DFT results

PET-OMAD-S (machine-learned potential) gives Li5Lu (C2/m) a formation energy from the elements of 0.14 eV atom⁻¹.